* a-SiO₂ (4.1 OH/nm²), reaction [C2H3O2]* + TiCl4 → Cl* + [C2H3O2]TiCl3 at a full inhibitor layer of acetic acid (bound by AcOH + OH* → C2H3O2* + H2O; 3.4 per nm²), surface cell area 1.45 nm², p = 10 Pa: transition-state theory on optB88-vdW//r²SCAN+rVV10 (remark: not checked against measurements; an unconfirmed saddle; one patch of a glass that a learned potential made; the slab has a lower form; with estimated vibrations) log10 of the rate constant of the reaction from the adsorbed state in s⁻¹ (250 °C) -0.6